{"formula": "Y2Ir3AuSi4", "sg": "C222", "case": "neutral Si-on-Au antisite, 40-atom cell", "xc": "GGA-PBEsol", "average displacement of first-nearest-neighbor atoms away from the defect site [Å]": -0.050, "maximum atomic displacement in the host lattice [Å]": 0.050}
{"formula": "SnGeSi6", "sg": "Pmm2, no. 25", "case": "neutral Vac_Ge defect, 32-atom host supercell", "xc": "r²SCAN", "average displacement of first-nearest-neighbor atoms away from the defect site [Å]": -0.100, "maximum atomic displacement in the host lattice [Å]": 0.141}
{"formula": "Ni4PtFe3", "sg": "R-3m, no. 166", "case": "neutral Vac_Pt defect, 32-atom host supercell", "xc": "r²SCAN", "average displacement of first-nearest-neighbor atoms away from the defect site [Å]": -0.076, "maximum atomic displacement in the host lattice [Å]": 0.097}
{"formula": "NbSc2LiN4", "sg": "Fmm2, no. 42", "case": "neutral Vac_N defect (next to 2 Li, 2 Nb and 2 Sc), 32-atom host supercell", "xc": "r²SCAN", "average displacement of first-nearest-neighbor atoms away from the defect site [Å]": 0.173, "maximum atomic displacement in the host lattice [Å]": 0.449}
{"formula": "ZnAgYLa", "sg": "P4mm, no. 99", "case": "neutral Vac_Y defect, 32-atom host supercell", "xc": "r²SCAN", "average displacement of first-nearest-neighbor atoms away from the defect site [Å]": -0.163, "maximum atomic displacement in the host lattice [Å]": 0.705}
{"formula": "Al2CuPd2Y3Mg", "sg": "Amm2, no. 38", "case": "neutral Cu_Pd defect, 36-atom host supercell", "xc": "r²SCAN", "average displacement of first-nearest-neighbor atoms away from the defect site [Å]": -0.005, "maximum atomic displacement in the host lattice [Å]": 0.032}
{"formula": "Nb2Na2Se3S", "sg": "P3m1, no. 156", "case": "neutral Vac_Na defect (next to 3 S and 3 Se), 32-atom host supercell", "xc": "r²SCAN", "average displacement of first-nearest-neighbor atoms away from the defect site [Å]": 0.008, "maximum atomic displacement in the host lattice [Å]": 0.028}
{"formula": "Ge3Si2C", "sg": "I-4m2", "case": "neutral Ge vacancy (next to 4 Si), 54-atom cell", "xc": "r²SCAN", "average displacement of first-nearest-neighbor atoms away from the defect site [Å]": -0.353, "maximum atomic displacement in the host lattice [Å]": 0.491}
{"formula": "Hf5Sc3N8", "sg": "R-3m, no. 166", "case": "neutral Vac_N defect (next to 4 Hf and 2 Sc), 32-atom host supercell", "xc": "r²SCAN", "average displacement of first-nearest-neighbor atoms away from the defect site [Å]": 0.041, "maximum atomic displacement in the host lattice [Å]": 0.059}
{"formula": "beryllium selenide", "sg": "P4/nmm, no. 129", "case": "neutral Vac_Be defect, 64-atom host supercell", "xc": "r2SCAN+D3(BJ)", "average displacement of first-nearest-neighbor atoms away from the defect site [Å]": -0.009, "maximum atomic displacement in the host lattice [Å]": 0.050}
{"formula": "Sn2Mg5", "sg": "C2/c, no. 15", "case": "neutral Mg_Sn defect, 28-atom host supercell", "xc": "r²SCAN", "average displacement of first-nearest-neighbor atoms away from the defect site [Å]": -0.037, "maximum atomic displacement in the host lattice [Å]": 0.107}
{"formula": "Ga3Al4As7", "sg": "Cm", "case": "neutral As vacancy (site 6 of 7), 28-atom cell", "xc": "r²SCAN", "average displacement of first-nearest-neighbor atoms away from the defect site [Å]": -0.240, "maximum atomic displacement in the host lattice [Å]": 0.586}
{"formula": "Ga2InAs3", "sg": "Pmm2, no. 25", "case": "neutral Vac_Ga defect (site 3 of 3), 24-atom host supercell", "xc": "r²SCAN", "average displacement of first-nearest-neighbor atoms away from the defect site [Å]": -0.198, "maximum atomic displacement in the host lattice [Å]": 0.265}
{"formula": "Ga8Ni4Ca", "sg": "C2/m, no. 12", "case": "neutral Vac_Ga defect (10-fold site), 26-atom host supercell", "xc": "r²SCAN", "average displacement of first-nearest-neighbor atoms away from the defect site [Å]": -0.071, "maximum atomic displacement in the host lattice [Å]": 0.212}
{"formula": "MgCu6O8", "sg": "Fm-3m", "case": "neutral Cu vacancy, 30-atom cell", "xc": "r²SCAN", "average displacement of first-nearest-neighbor atoms away from the defect site [Å]": 0.183, "maximum atomic displacement in the host lattice [Å]": 0.183}
{"formula": "GaCa3N", "sg": "Pm-3m, no. 221", "case": "neutral Vac_Ga defect, 35-atom host supercell", "xc": "r²SCAN", "average displacement of first-nearest-neighbor atoms away from the defect site [Å]": 0.073, "maximum atomic displacement in the host lattice [Å]": 0.079}
{"formula": "Ir5MnMg2B2", "sg": "P4/mbm, no. 127", "case": "neutral Ir_Mn defect, 40-atom host supercell", "xc": "GGA-PBEsol", "remark": "not the ground state", "average displacement of first-nearest-neighbor atoms away from the defect site [Å]": 0.044, "maximum atomic displacement in the host lattice [Å]": 0.050}
{"formula": "SnVS3Te", "sg": "P3m1, no. 156", "case": "neutral Va_V defect, 24-atom host supercell", "xc": "r2SCAN+D3(BJ)", "average displacement of first-nearest-neighbor atoms away from the defect site [Å]": -0.009}
{"formula": "MgAg2TeSe4", "sg": "Imma", "case": "neutral Mg vacancy, 32-atom cell", "xc": "r²SCAN", "average displacement of first-nearest-neighbor atoms away from the defect site [Å]": 0.203, "maximum atomic displacement in the host lattice [Å]": 0.288}
{"formula": "PdFe4Nb", "sg": "F-43m, no. 216", "case": "neutral Fe_Pd defect, 24-atom host supercell", "xc": "r²SCAN", "average displacement of first-nearest-neighbor atoms away from the defect site [Å]": -0.018, "maximum atomic displacement in the host lattice [Å]": 0.024}
{"formula": "Al4Ba7Ge9", "sg": "Fmm2, no. 42", "case": "neutral Vac_Ba defect (13-fold site), 40-atom host supercell", "xc": "r²SCAN", "average displacement of first-nearest-neighbor atoms away from the defect site [Å]": -0.011, "maximum atomic displacement in the host lattice [Å]": 0.230}
{"formula": "Ga3Ca3Si", "sg": "P-1, no. 2", "case": "neutral Vac_Ca defect (8-fold site), 28-atom host supercell", "xc": "r²SCAN", "average displacement of first-nearest-neighbor atoms away from the defect site [Å]": 0.004, "maximum atomic displacement in the host lattice [Å]": 0.369}
{"formula": "TaVMo8Si6", "sg": "C2", "case": "neutral Si vacancy (next to 8 Mo and 2 Si), 32-atom cell", "xc": "r²SCAN", "average displacement of first-nearest-neighbor atoms away from the defect site [Å]": -0.026, "maximum atomic displacement in the host lattice [Å]": 0.105}
{"formula": "Sn2CdPb3Se6", "sg": "P1, no. 1", "case": "neutral Vac_Se defect (next to 2 Cd, 2 Pb and 2 Sn), 24-atom host supercell", "xc": "HSE", "average displacement of first-nearest-neighbor atoms away from the defect site [Å]": -0.155, "maximum atomic displacement in the host lattice [Å]": 1.198}